rev-vdW-DF2 gives Ir(111) slab with a C2H4 adsorbate layer (1.03 nm² cell) a work function Φ at 1.0 nm⁻² of 5.33 eV, a Δq_Bader per adsorbate (mean, negative for electron gain) at 1.0 nm⁻² of -0.10 e, a work function Φ at 1.9 nm⁻² of 5.03 eV, a Δq_Bader per adsorbate (mean, negative for electron gain) at 1.9 nm⁻² of -0.13 e, a work function Φ at 2.9 nm⁻² of 4.80 eV and a Δq_Bader per adsorbate (mean, negative for electron gain) at 2.9 nm⁻² of -0.15 e.
r2SCAN on r2SCAN+rVV10 geometries gives a free-standing (100) film of 8 cation layers cut from tetragonal (P42/nmc) Hf0.5Zr0.5O2 (indexed on a 3.6 × 3.6 × 5.2 Å cell, Hf and Zr in alternate planes, 1×2 cell, bare) (remark: not checked against measurements; the film left that phase as it relaxed, and what it became depends on the search) a surface excess energy per unit area relative to the parent crystal, averaged over both sides of 1.322 J m⁻², an E_rel (reference: bulk monoclinic P21/c) of 496.3 meV per cation and an abs. face-to-face vacuum-level offset of 0.00 eV.
harmonic transition-state theory on optB88-vdW//rev-vdW-DF2 gives the surface reaction SiHN(C(CH3)(NCH(CH3)2))(CH(CH3)2)(ads) → iPr-amd(ads) + SiH(ads) on the Co/Si termination of CoSi(100) (iPr-amd: N,N'-diisopropylacetamidinate) (remark: the same calculation in rev-vdW-DF2 missed its lab check on barriers) a log10 of the rate constant of the forward reaction in s⁻¹ at 200 °C of 11.5, a log10 of the rate constant of the forward reaction in s⁻¹ at 300 °C of 11.7, a log10 of the rate constant of the forward reaction in s⁻¹ at 400 °C of 11.9 and a 300 °C reverse rate constant per site at unit coverages, log10(k/s⁻¹) of 8.6.
r2SCAN meta-GGA predicts that amorphous In-Zn oxide (In:Zn = 1:5) (remark: a learned potential made the glass) has a percentage of O atoms with coordination number 3 of 6 %, a percentage of O atoms with coordination number 4 of 89 % and a percentage of O atoms with coordination number 5 of 5 %.
ωB97X-D3(BJ) predicts that gaseous CoF(NH2)⁺ (quintet, cation of: amidofluorocobalt) (remark: a ground state's spin is unsure) has a Hirshfeld charge q(Co) of 0.88 e, a Hirshfeld charge q(F) of -0.22 e, an amido ligand charge (Hirshfeld) of 0.34 e, a Hirshfeld spin on Co of 2.92, a Hirshfeld spin on F of 0.22 and an amido ligand spin population (Hirshfeld) of 0.86.
RPBE//rev-vdW-DF2 gives the dissociation of cyclo[CH2CH2CH2CH2CH2CH2CH2CH2]* into cyclo[CH2CH2CH2CH2CH2CH2CH2CH]* and H* on the Si-terminated PtSi(011) surface (axes b < a < c) (remark: not checked against measurements) a reaction energy relative to isolated adsorbed species, without coadsorbate interactions of -0.89 eV.
r2SCAN + a Boltzmann size-effect model predicts that B20 RhSi [P213] ((110) top surface, current along [001], single crystal with fully diffuse surfaces) (remark: not checked against measurements; its bulk resistivity comes from a calculation that missed its lab check; leaves out conduction by topological surface states) has an electrical resistivity at T = 295 K for a square cross-section interconnect line with 5 nm width of 219 μΩ·cm, an electrical resistivity at T = 295 K for a square cross-section interconnect line with 10 nm width of 148 μΩ·cm and an electrical resistivity at T = 295 K for a square cross-section interconnect line with 20 nm width of 108 μΩ·cm.
GGA-PBEsol gives As on O's site in wurtzite ZnO [P63mc] (neutral, 1 unpaired electron) (remark: sensitive to a small gap between the defect's levels) an As–Zn bond-stretching force constant (2 nearest Zn neighbours) of 7.9 eV/Å², an As–Zn stretching force constant for the 3rd nearest Zn atom of 7.3 eV/Å² and a spring constant along the line from arsenic to the 4th closest zinc atom of 5.9 eV/Å².
RPBE//r2SCAN+rVV10 predicts that the reaction La* + 3 F* + H(Me2amd)(g) → La vacancy + LaF2(Me2amd)(g) + HF(g) (Me2amd = N,N'-dimethylacetamidinate) at a top La atom (originally bonded to 9 F) on (0001) LaF3 surface (1.33 nm² cell) (remark: r2SCAN+rVV10 missed its lab check on which materials etch) has an overall reaction energy per atom removed of 3.59 eV.
transition-state theory on optB88-vdW//r2SCAN+rVV10 (no better than guessing on published processes) predicts that the initial uptake of (cyclopentadienyl)trimethoxohafnium with no inhibitor on bare Mo(110) as against amorphous SiO2 with 4.1 × 10¹⁴ OH/cm² (precursor at 10 Pa) (remark: r2SCAN+rVV10 missed its lab check on sticking probabilities; first steps on ideal surfaces, not a film's selectivity; one patch of a glass that a learned potential made; the slab has a lower form; this approach missed its lab check on selectivity; uptake on Mo(110) may be too high) has a log10 of the uptake rate ratio of Mo(110) to SiO2 at 150 °C of 0.0, a log10 of the uptake rate ratio of Mo(110) to SiO2 at 250 °C of 0.0 and a log10 of the uptake rate ratio of Mo(110) to SiO2 at 350 °C of 0.1.
optB86b-vdW on r2SCAN geometries gives cobalt diffusing by the vacancy mechanism in WSi2 (tungsten silicide) [I4/mmm, tetragonal] (on Si's site, paired with a vacancy of Si, rich limits set by the pure elements or spontaneous vacancies, ignoring other compounds) (remark: the same calculation in r2SCAN missed its lab check; may not be converged with the cell's size; the lone guest isn't fully relaxed; diffusion in real samples may be far faster) an Ea for diffusion, equilibrium cv, W-rich of 1.86 eV and an Ea for diffusion, equilibrium cv, Si-rich of 2.33 eV.
ωB97M-V//ωB97X-D3(BJ) predicts that the gas-phase dissociation GeCl3(NHMe)⁻ → GeCl2(NHMe) + Cl⁻ (remark: not checked against measurements) has a dissociation energy at 0 K of 1.71 eV.